Computed values

optB88-vdW on rev-vdW-DF2 geometries run on hydroxylated alpha-Al2O3(1-102), 4.1 terminal OH nm⁻² and 4.1 bridging OH nm⁻², ordered monolayer of the silanetriol C18H40O3Si (O-H* + R-Si(OH)3 → O-Si(OH)2R* + H2O, R = octadecyl), grafting density 4.11 molecules/nm², 1 per simulation cell (remark: this kind of calculation missed its lab check; such changes were mostly too negative; the silanes aren't cross-linked) finished: ΔΦ (vacuum level shift, no band bending) = -0.14 eV